Simulation summary

Within r2SCAN meta-GGA, tetragonal LaTi2Zn (P4/mmm) (remark: doubtful) is found to have a DOS near EF (about ±0.2 eV) of 0.791 states/eV per atom and a bare c-axis plasma frequency ωp,c of 2.541 eV. tetragonal RhRu2Ta (I-4m2) was studied in r2SCAN meta-GGA, where its DOS near EF (about ±0.2 eV) equals 0.852 states/eV per atom, its ⟨vF⟩ equals 4.336 10⁵ m/s, its direction-averaged ωp equals 5.930 eV, its basal-plane Drude plasma energy ħω_p equals 6.060 eV, its bare c-axis plasma frequency ωp,c equals 5.662 eV and its orientation-averaged ρλ product equals 7.018 10⁻¹⁶ Ω m². orthorhombic FPdSe2 (C2221) was studied in DFT-LDA, where its atomic volume equals 18.0 Å³/atom. Within DFT-LDA, tetragonal P2Ru2Sc (I4/mmm) is found to have an atomic volume of 14.2 Å³/atom. hexagonal RhRu2 (P63/mmc) was studied in WC, where its DOS near EF (about ±0.2 eV) equals 0.991 states/eV per atom. Pb2CuO2F2 (I4/mmm) was studied in r2SCAN meta-GGA, where its atomic volume equals 14.6 Å³/atom. Within r²SCAN+SOC, rhombohedral InZn2 (R-3m) is found to have a calculated band gap of 0.00 eV. Within r²SCAN+SOC, monoclinic Mg2Se3TeZn2 (Cm) is found to have a calculated band gap of 0.83 eV.